Calculated properties

Crystal, Space group, Theory, Theoretical band gap [eV]
Ni2TaTe2Se, P2_1/m, HSE06, 0.00